Crystal	Symmetry	Theory	Result
IrRb<sub>3</sub>O<sub>2</sub>	Pnnm	r2SCAN+rVV10	calculated E<sub>g</sub>^dir 1.71 eV; calculated band gap with SOC 1.56 eV
BiAlO3	C2/c	hybrid DFT (HSE06)	calculated E<sub>g</sub>^dir 3.48 eV; calculated band gap with SOC 3.03 eV; calculated spin-orbit-corrected direct band-gap energy 3.07 eV
SnScCuS<sub>3</sub>	Pnma	hybrid DFT (HSE06)	calculated E<sub>g</sub>^dir 2.43 eV; calculated band gap with SOC 2.37 eV; calculated spin-orbit-corrected direct band-gap energy 2.42 eV
NpRbPo<sub>2</sub>	R-3m	hybrid DFT (HSE06)	calculated E<sub>g</sub>^dir 1.63 eV